{"formula": "Al2Si2O7", "case": "slab cut parallel to the (010) plane, about 12 Å thick (on the ordered crystal's own axes), with Ga for the outermost Al", "xc": "HSE", "electron affinity [eV]": 2.77}
{"formula": "AgLuTe2(100) surface", "sg": "P-421m", "case": "3.4 Å film", "xc": "GGA-PBEsol", "electron affinity [eV]": 4.29}
{"formula": "KCsSiH6(110) surface", "sg": "F-43m", "case": "11.4 Å film", "xc": "r²SCAN", "electron affinity [eV]": 1.76}
{"formula": "In4AlN5", "sg": "Cm", "case": "(010) surface, 6.9 Å film", "xc": "LDA", "electron affinity [eV]": 4.88}